Computed values

crystal & space group & system & theory & E_surf [J/m²] \\
\hline
V₆CSb₂Te₂ & R3̄m & (0001)-oriented surface & PBEsol & 1.18 \\
B19 WIr & - & (111)-oriented surface & r²SCAN & 3.22 \\